With r2SCAN+rVV10, we obtain for Pb2Te3 [C2/c] a volume of 34 Å³/atom. With r2SCAN+U, we obtain for CuFe5O8 [F-43m] a mean phonon frequency of 342 cm-1, a Debye temperature of the mean phonon frequency of 656 K, a widest phonon gap of 0 cm-1, a zero point energy of 63.6 meV/atom and an isochoric specific heat at 298 K of 0.581 J/(g K).